Computed values

According to DFT (r2SCAN), calcium silver oxide (Ca3AgO) (Pm-3m, No. 221) has a bulk modulus of 53 GPa.

According to DFT (PBEsol), thallium bismuth oxide (TlBi12O20) (I23, No. 197) has a volume of 15.9 Å³ per atom.

At the DFT (r2SCAN) level, intermetallic Ti2InBi (P4/nmm, No. 129) (no spin) shows an energy of formation of 0.03 eV per atom.

At the r2SCAN+rVV10 level, ZnInSbTe (R3m, No. 160) shows an energy of formation of -0.32 eV per atom.